Computed values

Cmcm NiB(110) on P63/mmc K3Sb(0001), fit 3 was studied in r2SCAN+rVV10 (remark: this method failed a lab check: work of separation), where its work of separation equals 0.928 J/m².
cubic YbHg(110) deposited on cubic TiRe(110) was studied in r2SCAN+rVV10, where its work of separation equals 2.75 J/m², its shortest distance across equals 2.81 Å and its contact potential equals -1.54 eV.
Within r2SCAN+rVV10, orthorhombic NiGe(001) deposited on orthorhombic Ni2Si(001) is found to have a work of separation of 3.20 J/m², a shortest distance across of 2.21 Å and a contact potential of 0.000208 eV.
a-ZrO2 with a BaSb metal gate was studied in r2SCAN (remark: a learned potential made the glass; this method failed a lab check: effective work function on HfO₂), where its effective work function equals 3.58 eV.
Within r2SCAN with HSE06 band edges, the NiGe–AlP(110) interface (remark: this method failed a lab check: a barrier's change between two contacts on one III–V crystal; this method failed a lab check: a barrier's change between two nitrides or other such compounds on Si or Ge) is found to have an electron barrier of 0.832 eV and a hole barrier of 1.43 eV.
Within r2SCAN+rVV10, I4/mmm Ca2ZnN2(001) on P-4m2 AlInAs2(100) [zincblende (110)] is found to have a work of separation of 0.767 J/m², a shortest distance across of 1.83 Å and an interface dipole of -2.23 eV.
the tetragonal PrOCl(001)/tetragonal PbTiO3(100) heterointerface was studied in r2SCAN+rVV10 with HSE06 band edges (remark: 4f levels left out), where its valence offset (film less substrate) equals -2.59 eV and its conduction offset (film less substrate) equals 0.448 eV.
Within r2SCAN+rVV10 with HSE06 band edges, Fm-3m GeTe(100) on Fm-3m NaBr(100) is found to have a valence offset (film less substrate) of 3.03 eV and a conduction offset (film less substrate) of -2.03 eV.
Within r2SCAN+rVV10 with HSE06 band edges, the hexagonal Mg3BN3(10-12)/tetragonal HfO2(001) heterointerface, coincidence cell 2 is found to have a valence offset (film less substrate) of 2.63 eV and a conduction offset (film less substrate) of -1.10 eV.
1L MoSi2N4/Co(0001) was studied in r2SCAN+rVV10 with HSE06 band edges (remark: this method failed a lab check: a barrier's change between two contacts, against spectra), where its electron barrier equals 0.381 eV and its hole barrier equals 2.00 eV.
tetragonal HgCdTe2(001) [zincblende (100)] deposited on monoclinic Al2O3(100) was studied in r2SCAN+rVV10, where its work of separation equals 0.277 J/m², its shortest distance across equals 3.00 Å and its interface dipole equals 0.250 eV.
monoclinic HfTe3(001) deposited on rhombohedral GaGeTe(0001) was studied in r2SCAN+rVV10 (remark: this method failed a lab check: work of separation), where its work of separation equals 0.253 J/m².
Within r2SCAN+rVV10 with HSE06 band edges, the cubic Mg2Si(110)/orthorhombic GeF2(011) heterointerface is found to have a valence offset (film less substrate) of 2.48 eV and a conduction offset (film less substrate) of -2.12 eV.
Within r2SCAN+rVV10, tetragonal HfO2(100) deposited on cubic Bi4Si3O12(110) is found to have a work of separation of 1.43 J/m², a shortest distance across of 2.06 Å and an interface dipole of -0.219 eV.
Within r2SCAN+rVV10, I41/amd Sn(110) on I41/amd Mo2N(100) is found to have a work of separation of 2.32 J/m², a shortest distance across of 2.76 Å and a contact potential of 0.531 eV.
Within r2SCAN+rVV10, tetragonal MgF2(100) deposited on cubic RuSi(100) is found to have a work of separation of 0.538 J/m², a shortest distance across of 2.26 Å and an interface dipole of 0.145 eV.